Computed values

Calculations on cubic Mg6GeN2Se [Fm-3m] with r2SCAN yield a net spin moment of 0.00 Bohr magnetons per atom.

With r2SCAN, we obtain for NaLiYScSeS3 [R3m] a net spin moment of 0.00 Bohr magnetons per atom.

With r2SCAN, we obtain for Sr2PbZrO6 [P21/c] a net spin moment of 0.00 Bohr magnetons per atom.

With vdW-DF-cx, we obtain for orthorhombic YSiF [Cmcm] a net spin moment of 0.00 Bohr magnetons per atom.

Calculations on cubic Y3AsN4 [I-43m] with r2SCAN yield a net spin moment of 0.00 Bohr magnetons per atom.

Calculations on monoclinic Mo2O [C2/m] with r2SCAN yield a net spin moment of 0.00 Bohr magnetons per atom.

With r2SCANh, we obtain for rhombohedral CdGa30P30S [R3] a net spin moment of 0.00 Bohr magnetons per atom.

Calculations on rutile tellurium(IV) oxide with r2SCAN yield a net spin moment of 0.00 Bohr magnetons per atom.